First-principles data

Task: estimate the DFT-HSE06 result for monoclinic Sr₂SiF₈ (C2/m, #12).
Answer: computed band gap 8.86 eV

Q: What does HLE16 give for a (100) film of Cd2HgTe3 (about 14 Å thick ({11-20} on the underlying hexagonal axes), with S for the outermost Te)?
A: The computed band gap is 1.51 eV.

Q: What does M06-2X give for monoclinic Se₂Te (C2, #5) (remark: doubtful)?
A: The computed band gap is 3.12 eV.

Q: What does HSEsol+SOC give for orthorhombic In₂Ti (Cmmm, #65)?
A: The computed band gap is 0.00 eV.